formula; space group; theory; remark; theoretical band gap E_g [eV]
MgHgIn; Imm2; r2SCAN meta-GGA; -; 0.0
ThHgAsP; R3m; HSE06 hybrid DFT; -; 1.2
barium neodymium zinc oxide (BaNd₂ZnO₅); I4/mcm; HSE06 hybrid DFT; 4f levels left out; 4.5
actinium gallium rhodium oxide (Ac₂GaRhO₆); R-3; r2SCAN meta-GGA; -; 1.4